First-principles data

DFT (r2SCAN) predicts that TbSF (P4/nmm) has a maximum acousto-optic figure of merit M2 for longitudinal waves of 4.47 10⁻¹⁵ s³/kg, a maximum n⁷p²/(ρv) for Brillouin scattering of 196.8 10⁻⁹ m² s/kg, a pressure derivative of the average refractive index (dn/dP) of 3.45 10⁻³ per GPa and a highest photoelastic stress coefficient of 6.58 per TPa. DFT (r2SCAN) predicts that the (10-14) surface of SrLaTa2O3N3 (R32) has a surface energy of 1.49 J m⁻². DFT (r2SCAN) predicts that FeSbS (P21/c) has a density ρ of 7.05 g/cm³, an E_hull (compound itself excluded from the hull) of 119 meV atom⁻¹ and a cohesive energy (E_coh) of 3.62 eV atom⁻¹. When FeSbS (P21/c) is measured, the density is 6.72 g/cm³ (gudmundite). Meep, on r2SCAN+rVV10 predicts that AuCu2Y4Sb8 (No. 121) has an ER of the wire-grid polarizer (WGP) at 365 nm of 30.7 dB and a transmission of the wire grid at 365 nm of 66 %. DFT (r2SCAN) predicts that TiCu3S4 (No. 215) has a density ρ of 3.77 g/cm³, an E_hull (compound itself excluded from the hull) of 20 meV atom⁻¹, a cohesive energy (E_coh) of 4.27 eV atom⁻¹ and a DOS(EF) of 0.88 per eV per atom. DFT (r2SCAN) predicts that the (010) surface of Sr2Ta2O7 (Cmcm) has an E_vac − E_VBM of 6.74 eV. DFT (r2SCAN) gives Co3RbO6 (No. 12) a density ρ of 4.39 g/cm³, an E_hull (compound itself excluded from the hull) of -1 meV atom⁻¹ and a cohesive energy (E_coh) of 4.57 eV atom⁻¹. hybrid DFT (HSE06) gives Nd3SbO3 (No. 12) (remark: 4f levels left out) a theoretical VBM–CBM gap of 1.13 eV.